Compound & Space group & System & Functional & Result \\
\hline
monoclinic InGaN2 & Cm, No. 8 & - & GGA-PBEsol & volume 13 Å^3/atom \\
cubic CdIn & Pm-3m, No. 221 & - & PBEsol+D3 & D(E_F) 0.469 states/eV per atom; Fermi velocity averaged over the Fermi surface 13.44 10⁵ m/s \\
orthorhombic Ge3Si5 & Cmm2, No. 35 & at 4 GPa & GFN1-xTB (tight binding) & volume 22 Å^3/atom \\
Li6CoSb2 & P-62m & - & DFT-LDA & degree of spin polarisation around E_F -48.12 %; max. atomic spin moment m_s 1.200 Bohr magnetons \\